Simulation summary

DFT (PBEsol) run on rhombohedral Pb2CGe (R3m) finished: volume = 25 Å³/atom
PBEsol+D3(BJ) run on wurtzite ZnO (P63mc), +1.5% shear strain between [11-20] and [0001] finished: computed minimum direct band gap = 0.655 eV; vs measured: unstrained ZnO (P63mc): band gap 3.34 eV
PET-OMat-S (machine-learned potential) run on cubic WBaO3 (Pm-3m) finished: compression modulus = 146 GPa
DFT (PBEsol) run on trigonal ZnSnO2 (P3m1) finished: volume = 15 Å³/atom
DFT (PBE) run on YCl3, atomically thin sheet (remark: without LO-TO splitting) finished: highest optical phonon frequency at Γ = 300 cm^-1
GFN1-xTB (tight binding) run on orthorhombic ordered Ge0.5Si2Sn0.5C2 (Imm2), +1% biaxial strain in the (001) plane finished: near-Fermi-level density of states (DOS, window half-width ≈ 0.2 eV) = 0.186 states/eV per atom, energy difference ΔE with respect to the unstrained lattice = 2.067 meV per atom, mean in-plane stress σ∥ (positive = tensile) = 2.507 GPa
DFT (PBEsol) run on tetragonal Ni2LuB2C (I4/mmm), +1.5% uniaxial strain along [110], other dimensions held finished: near-Fermi-level density of states (DOS, window half-width ≈ 0.2 eV) = 0.488 states/eV per atom, energy difference ΔE with respect to the unstrained lattice = 2.561 meV per atom, longitudinal stress in uniaxial tension (+) or compression (−) = 5.346 GPa
DFT (PBEsol) run on orthorhombic InS, -1.5% biaxial strain in the (001) plane finished: largest In–ligand distance in the first coordination shell = 2.747 Å, εzz (z normal to the (001) plane) = 0.866 %